DFT results

[v2-sregTM] rock salt indium arsenide(110) slab (Fm-3m, #225), 16.0 Å thick film: work function = 4.69 eV; vs lab value: InAs (F-43m): work function 4.9 eV (single crystal, (110) face, cleaved facet)
[PBEsol] CaPtP(001) slab (P2_13, #198), 9.3 Å thick film: work function = 3.97 eV
[r2SCAN] IrF3 (iridium trifluoride) (R-3c, #167), (10-10) face, 4.3 Å thick film (remark: doubtful): work function = 7.44 eV
[r2SCAN] V6W5Mo(001) slab (Immm, #71), 19.3 Å thick film: work function = 4.87 eV
[LDA] Bi2AsSe(10-10) slab (R-3m, #166), 10.6 Å thick film: work function = 4.39 eV
[PBEsol] SrCu2Sn(11-20) slab (R-3m, #166), 8.9 Å thick film: work function = 3.75 eV
[rVV10] TaWS2Se2 (Cm, #8), sheet, 3-layer (remark: doubtful): work function = 5.88 eV
[WC] RuPtNi2(110) slab (P4/mmm, #123), 11.2 Å thick film: work function = 4.94 eV